Simulation summary

Q: What does PBEsol give for monoclinic La2TaNbN4O2 (space group Pm)?
A: The softest optical mode frequency at q = 0 (negative if unstable) is 51.08 cm^-1, the ⟨ε∞⟩ is 10.30 and the direction-averaged n(0) is 3.209.

Task: estimate the PET-MAD-S 1.6+D3(BJ) (machine-learned potential) result for orthorhombic carbon dioxide (space group Pnma).
Answer: softest optical mode frequency at q = 0 (negative if unstable) 48.26 cm^-1

Q: What does EAM (force field) give for orthorhombic MoNi5 (space group Cmmm)?
A: The softest optical mode frequency at q = 0 (negative if unstable) is 164.7 cm^-1.

Q: What does LDA give for tetragonal AgCuIn (space group I4/mmm)?
A: The softest optical mode frequency at q = 0 (negative if unstable) is 64.14 cm^-1.

Task: estimate the MACE-MPA-0 (machine-learned potential) result for Ag2ZnSiSSe3 (space group Cm).
Answer: softest optical mode frequency at q = 0 (negative if unstable) 40.74 cm^-1

Q: What does PBEsol give for orthorhombic Ta2S5 (space group Cmmm)?
A: The softest optical mode frequency at q = 0 (negative if unstable) is -69.67 cm^-1.

Task: estimate the Stillinger-Weber (force field) result for orthorhombic Cd3Zn2Se2Te3 (space group Imm2).
Answer: softest optical mode frequency at q = 0 (negative if unstable) 42.36 cm^-1

Q: What does SevenNet-0 (machine-learned potential) give for monoclinic PbSnZnSe3 (space group P21/m)?
A: The softest optical mode frequency at q = 0 (negative if unstable) is 24.96 cm^-1.

Q: What does PET-OMat-S (machine-learned potential) give for tetragonal HfIr5In4 (space group P4/mmm)?
A: The softest optical mode frequency at q = 0 (negative if unstable) is 36.21 cm^-1.

Q: What does SevenNet-l3i5 (machine-learned potential) give for tetragonal Ba5Pt2Sn (space group I4/mcm)?
A: The softest optical mode frequency at q = 0 (negative if unstable) is 29.34 cm^-1.

Task: estimate the PET-OMAD-S (machine-learned potential) result for Ti5Mg3 (space group Cmmm).
Answer: softest optical mode frequency at q = 0 (negative if unstable) 118.8 cm^-1

Task: estimate the PET-OMat-S (machine-learned potential) result for Ba2Mo3O8 (space group C2/m).
Answer: softest optical mode frequency at q = 0 (negative if unstable) -442.2 cm^-1

Q: What does PBEsol give for monoclinic SrScAgTe3 (space group C2/m)?
A: The softest optical mode frequency at q = 0 (negative if unstable) is 12.58 cm^-1.

Q: What does PBEsol give for Hf2ZrNi4P4 (space group I-42m)?
A: The softest optical mode frequency at q = 0 (negative if unstable) is 45.05 cm^-1.

Task: estimate the PET-OMat-S (machine-learned potential) result for cubic RhSn2 (space group Fm-3m).
Answer: softest optical mode frequency at q = 0 (negative if unstable) 131.9 cm^-1

Q: What does PET-OMat-S (machine-learned potential) give for Zr2Ru3PdSi2Ge (space group Amm2)?
A: The softest optical mode frequency at q = 0 (negative if unstable) is 86.41 cm^-1.